| formula | space group | theory | remark | heat of formation [eV per atom] |
|---|---|---|---|---|
| rubidium manganese tungsten oxide RbMnW2O8 | C2/c | PBE+U | - | -2.13 |
| BiFe2SbO6 | Cm | SCAN | doubtful: it includes the strain energy of another functional's geometry | -1.44 |